Simulation summary

| formula | space group | theory | result |
|---|---|---|---|
| Te₃SeO₈ | Pm | r2SCAN+D3(BJ) | mean distance from Se to its 3 nearest neighbours 1.735 Å; mean distance from Te to its 3 nearest neighbours 1.912 Å |
| Zr₄GeSn₃ | P4̄3m | SCAN | density of states within about 0.2 eV of the Fermi level 0.340 states/eV per atom |